DFT results

| Compound | Symmetry | Method | Result |
|---|---|---|---|
| triclinic Au2PtF8 | #2 | r²SCAN+rVV10 | conduction-band effective mass 2.40 m_0 |
| Zr3Au2In | P4/mmm | r2SCAN | volume magnetization μ0M 0.006 T; Fermi-level spin polarization 0.0 % |
| tetragonal IrRuLaB2 | #119 | r2SCAN | Drude plasma energy ħΩ_p 2.90 eV; rms band velocity at the Fermi level 5.00 ×10⁵ m/s; bulk resistivity × electron mean free path 31.0 ×10⁻¹⁶ Ω m²; smallest principal plasma frequency 2.70 eV; ħω_p (max) 3.00 eV; electrical resistivity times electron mean free path (ρ·λ) for transport along the best axis 29.4 ×10⁻¹⁶ Ω m² |
| tetragonal AcBaRb2F8 | #119 | HSE06 | computed band gap 0.14 eV |
| Sr6PdAg5 | Cmmm | r2SCAN | n(Pd 4d) per atom summed over filled states 9.7; EF-referenced center of mass of the occupied Pd 4d partial DOS -2.55 eV; n(Ag 4d) per atom summed over filled states 9.9; EF-referenced center of mass of the occupied Ag 4d partial DOS -5.00 eV |
| rhombohedral CdPb4F10 | #166 | HSE06 | computed min. direct gap 5.41 eV; bandgap calculated with spin–orbit coupling (SOC) 4.99 eV; computed min. direct gap (incl. SOC) 5.28 eV |
| monoclinic In6Co4Y | #5 | r2SCAN | largest local spin moment inside an integration sphere 1.60 μB; relative energy of the lowest-lying non-altermagnetic spin structure (lowest altermagnet taken as zero) -129 meV per magnetic atom |
| trigonal Pu2MgBa3O9 | #164 | HSE06 | computed min. direct gap 2.93 eV |
| tetragonal CrCu2S4 | #111 | r²SCAN+rVV10 | pressure coefficient of the band gap dE_g/dP 17.8 meV/GPa; computed volumetric deformation potential of the energy gap -0.47 eV; computed volume deformation potential of the minimum direct band gap -0.05 eV; inverse volume compressibility 26.6 GPa |
| orthorhombic Au4Y3Si4 | #71 | r2SCAN | E_form -0.75 eV per atom |
| monoclinic Na2OsO7 | #4 | r2SCAN | shortest O–O bond length 1.21 Å; Os–O nearest-neighbor distance 1.73 Å; Na–O nearest-neighbor distance 2.27 Å |
| triclinic MnNa2RbBr6 | #1 | r²SCAN+U+rVV10 | hole effective mass at 21° from [01−1] 3.2 m_0; hole effective mass at 12° from [1−10] 7.9 m_0; hole effective mass at 7° from [111] 28 m_0 |
| Mn3Ru | Cmcm | r2SCAN | imaginary part of the interband dielectric function at 3 eV 20; imaginary part of the interband dielectric function at 5 eV 8.1 |
| monoclinic C10H8CdN2O2S2 | #14 | r²SCAN+rVV10 | shear modulus 9.1 GPa; elastic modulus (E) 23.7 GPa; Poisson's coefficient ν 0.30; calculated density 2.30 g/cm³; inverse volume compressibility 19.6 GPa; universal elastic anisotropy (AU) 0.43 |
| Th6Mg23 | Fm-3m | r2SCAN | E_form -0.01 eV per atom |
| triclinic C20H15BrN2OS | #2 | HSE06 | computed band gap 3.49 eV |
| trigonal Mn5Se8 | #164 | r2SCAN | Mn–Se nearest-neighbor distance 2.50 Å |
| monoclinic Pb2KP5O15 | #7 | r2SCAN | average Bader charge of K 0.90 e; average Bader charge of Pb 1.59 e; average Bader charge of P 3.86 e; average Bader charge of O -1.56 e |
| Ti5Sn2P2 | Cmce | r2SCAN | reflectivity at 450 nm 45 %; reflectivity at 550 nm 48 %; reflectivity at 633 nm 51 %; reflectivity at 650 nm 52 % |
| monoclinic KHS3 | #4 | r2SCAN | electron effective mass along a direction 10° from [001] 1.5 m_0; electron effective mass along b 1.6 m_0; electron effective mass at 10° from the normal to the bc plane 3.3 m_0 |
| monoclinic CdTlLiSe3 | #8 | r²SCAN+rVV10 | computed band gap 0.94 eV |
| tetragonal RuMgGe4 | #140 | r2SCAN | imaginary part of the interband dielectric function at 3 eV 20; imaginary part of the interband dielectric function at 5 eV 15 |
| trigonal Cu2SrRb3Cl9 | #164 | HSE06 | largest unsigned sphere-projected magnetic moment among copper sites 0.71 μB |
| Fr2GaF5 | P4/mmm | r2SCAN | mean Fr Bader volume 38.4 Å3; mean Ga Bader volume 6.6 Å3; mean F Bader volume 15.3 Å3 |